Simulation summary

O-precovered Mo(110) (θ = 0.5 ML, threefold hollows, 2×1 structure), HfCl4 adsorbed, 1.12 nm² supercell by r2SCAN+rVV10 -> closest approach of the molecule's Hf to any surface Mo atom 3.17 Å